Simulation summary

| Formula | Symmetry | System | Method | Calculated HOMO-LUMO energy gap ΔEHL [eV] |
|---|---|---|---|---|
| SnZnAg2STe3 | Cm | Bi substitutional on Te (Bi_Te) (site 2 of 2), 1 of 12 replaced | r2SCAN+D3(BJ)-ATM | 0.000 |
| Bi2CaO6 | P4_2/mnm | - | r2SCAN-L | 0.000 |